[r2SCAN] Al₄GeC₄ (space group #58), (1 0 0)-oriented surface: surface energy = 1.81 J/m²